DFT results

A Se–Pt defect pair (Se<sub>Si</sub>–Pt<sub>Si</sub>) in silicon (net spin 1 μB at charge +1 and 2 μB at charge 0) was studied in HISS (remark: the spin is unsure; such values missed their lab check), where its PL band width W(0 K) for electron capture by the +1 state equals 0.12 eV and its emission linewidth at 0 K for hole capture by the 0 charge state equals 0.14 eV.